Computed values

| Formula | Symmetry | System | Method | Remark | E_surf [J/m^2] |
|---|---|---|---|---|---|
| In₂AlAsSb₂ | P3m1 | (11-20) surface plane, 6.6 Å film | PET-MAD-S 1.6 (machine-learned potential) | - | 0.49 |
| RuIrGaAl | P4mm | (110) surface, 4.2 Å film | PET-OMat-S (machine-learned potential) | - | 1.93 |
| MnP-type nickel monosilicide | - | (100) surface plane, 10.3 Å film | DFT (PBE) | doubtful: it includes the strain energy of another functional's geometry | 2.09 |
| ordered Hf₀.₅Ti₀.₅O₂ | P2₁/m | (010) surface plane, 7.7 Å film | MACE-MPA-0 (machine-learned potential) | doubtful | 0.52 |
| InGaPSb | P3m1 | (11-20) surface plane, 8.4 Å film | DFT (PBEsol) | - | 0.25 |
| ordered PbS₀.₅Se₀.₅ | R-3m | (11-20) surface plane, 4.2 Å film | r2SCAN meta-GGA | doubtful: it includes the strain energy of another functional's geometry | 0.23 |
| Pt2GeSi | P21/m | (010) surface, 7.3 Å film | BLYP | doubtful: it includes the strain energy of another functional's geometry | 0.86 |
| Na₂ZnHfO₄ | C2/m | (010) surface plane, 4.7 Å film | SevenNet-l3i5 (machine-learned potential) | - | 1.49 |
| NbP | I41md | (100) surface, 5.0 Å film | DFT (PBE) | - | 2.67 |
| HfMoO₅ | Cm | (010) surface plane, 7.7 Å film | PET-MAD-S 1.6 (machine-learned potential) | - | 0.34 |
| InGa₂PAs₂ | P3m1 | (11-20) surface plane, 4.1 Å film | DFT (PBE) | - | 0.39 |
| MnP-type zirconium monotelluride | Pnma | (010) surface plane, 5.6 Å film | DFT (PBEsol) | - | 1.12 |
| Ti₃Se₄ | P6₃/m | (0001) surface plane, 8.9 Å film | DFT (PBE) | - | 0.76 |
| ordered Sn₀.₅Ge₀.₅O₂ | Cmmm | (010) surface plane, 13.1 Å film | rigid-ion Morse (force field) | - | 1.89 |
| RuSe2 | Pnnm | (100) surface, 12.3 Å film | MACE-MPA-0 (machine-learned potential) | - | 1.37 |
| InGaO₃ | R-3 | (0001) surface plane, 9.3 Å film | PBE+D3 | doubtful: it includes the strain energy of another functional's geometry | 1.43 |